First-principles data

When tetragonal intermetallic RuRh4 in I4/m, tetragonal is calculated with rVV10, the density of states within about 0.2 eV of the Fermi energy is 1.216 states/eV per atom.
When Zr2PdAl in P4/mmm is calculated with DFT-LDA, the density of states within about 0.2 eV of the Fermi energy is 0.733 states/eV per atom.
We ran DFT (PBEsol) on the (11-20) surface of SrNiSi2 in R3m (3.9 Å film) and found that its density of states within about 0.2 eV of the Fermi energy is 0.682 states/eV per atom.
When a (100)-oriented surface of tetragonal intermetallic Ni7Al in I4/mmm, tetragonal (5.2 Å thick film) is calculated with DFT (PBEsol), the density of states within about 0.2 eV of the Fermi energy is 1.531 states/eV per atom, the spin polarisation near the Fermi level is -66.50 % and the maximum local spin moment is 0.710 Bohr magnetons.
We ran WC on cubic copper silicide Cu3Si in Pm-3m, cubic and found that its density of states within about 0.2 eV of the Fermi energy is 0.279 states/eV per atom and its average electron speed at the Fermi level is 10.08 10⁵ m/s.
When trigonal BaSbAs in P3m1, trigonal is calculated with DFT (PBEsol), the density of states within about 0.2 eV of the Fermi energy is 0.195 states/eV per atom and the average electron speed at the Fermi level is 6.081 10⁵ m/s.
We ran DFT (PBEsol) on tetragonal intermetallic PtPb2 in I4/mcm, tetragonal and found that its density of states within about 0.2 eV of the Fermi energy is 0.499 states/eV per atom.
We ran PBEsol+SOC on cubic intermetallic DyAu2In in Fm-3m, cubic and found that its density of states within about 0.2 eV of the Fermi energy is 1.936 states/eV per atom, its maximum local spin moment is 4.538 Bohr magnetons and its maximum absolute local orbital moment is 3.060 Bohr magnetons.
We ran DFT-LDA on cubic intermetallic YAgCuIn in F-43m, cubic and found that its density of states within about 0.2 eV of the Fermi energy is 0.362 states/eV per atom and its average electron speed at the Fermi level is 6.954 10⁵ m/s.
We ran HSE06 hybrid DFT on a (10-10)-oriented surface of trigonal intermetallic Au2In6Sn in P-3m1, trigonal (8.0 Å thick film) (remark: doubtful) and found that its density of states within about 0.2 eV of the Fermi energy is 0.316 states/eV per atom.
We ran DFT (PBEsol) on a slab cut parallel to the (100) plane of ruthenium boride RuB2 (thickness ≈ 10 Å, Fe substituted for the outermost Ru) and found that its density of states within about 0.2 eV of the Fermi energy is 0.386 states/eV per atom.
We ran r2SCAN meta-GGA on a (100)-oriented surface of tetragonal lanthanum copper iridium germanide LaCuIrGe2 in I-4m2, tetragonal (4.2 Å thick film) and found that its density of states within about 0.2 eV of the Fermi energy is 0.624 states/eV per atom.
We ran optB88-vdW on the (110) surface of TiPtCuAl in F-43m (10.8 Å film) and found that its density of states within about 0.2 eV of the Fermi energy is 0.564 states/eV per atom.
When Ba5Ca in P4/mmm is calculated with r²SCAN+SOC, the density of states within about 0.2 eV of the Fermi energy is 1.272 states/eV per atom.
We ran vdW-DF-cx on the (001) surface of ScPdAg in Cmcm (10.7 Å film) and found that its density of states within about 0.2 eV of the Fermi energy is 0.630 states/eV per atom.
When the (001) surface of LaSn in Cmcm (8.8 Å film) is calculated with r2SCAN meta-GGA, the density of states within about 0.2 eV of the Fermi energy is 0.722 states/eV per atom.